Calculations on Ruddlesden–Popper Li₂La₂Ti₃O₁₀ (biaxial ε_∥ = +1.5%, (110) plane) with DFT-PBEsol yield a theoretical electronic band gap of 2.08 eV. Measurements on unstrained Li2La2Ti3O10 (I4/mmm) find a band gap of 3.64 eV (powder). Calculations on Co8 Nb1 Ti3 (P4̄m2) (+2% [110] uniaxial strain) with DFT-PBE yield a density of states N(E) averaged over approximately E_F ± 0.4 eV of 1.432 states/eV per atom.